DFT results

crystal, case, functional, remark, reverse activation energy relative to the separately adsorbed products [eV], transition-state energy referenced to the vapour-phase reactant [eV], "transition-state destabilization relative to the clean surface, both energies referenced to the gas (positive = less stable) [eV]"
"NiCl2* → NiCl* + Cl* step on Ni-terminated δ-Ni2Si(100), indexed with b < a < c, at an I precoverage of 5.7 nm⁻²", 1.05 nm² cell, rev-vdW-DF2, "this method missed its lab check on clean surfaces' barriers; the barrier may be too low, as DFT didn't follow the whole path", 1.10, -2.79, 0.88